DFT results

Formula	Space group	Method	Result
LuSeBr	Pmmn	r2SCAN+rVV10 shifted to the HSE06 gap	energy at which direct absorption first reaches 1 per micrometre 4.00 eV; calculated absorption onset energy minus bandgap 0.88 eV; energy at which direct absorption first reaches 10 per micrometre 4.09 eV; direct-transition absorption coefficient α(589 nm) 0.00 per μm; limiting efficiency of a 0.5-micrometre-thick solar cell based on the direct absorption spectrum 0.1 %
Li2PtTeO6	Pnn2	r2SCAN meta-GGA	energy above the convex hull 0.0 meV/atom; cohesive energy Ec 4.20 eV/atom; ρ 6.88 g/cm³; E_form (SOC) -1.391 eV/atom
YbAl2	Fd-3m	r2SCAN meta-GGA	Im ε_inter at ħω = 3 eV 14; Im ε_inter at ħω = 5 eV 5.9
Ba4LaMn3O12	R-3m	r2SCAN+U	formation energy -2.66 eV/atom